DFT results

crystal, symmetry, theory, calculated maximum gap around the Fermi energy [eV], calculated gap between the highest occupied and lowest unoccupied levels [eV]
Cs2TeOF4, "Cmcm, #63", HLE17, 5.556, 5.556